{"compound": "C6H4Br2O2S", "space_group": "Pc, No. 7", "method": "HSE06+D3", "mean distance d_avg of the 2 nearest atoms from the S site [Å]": 1.712}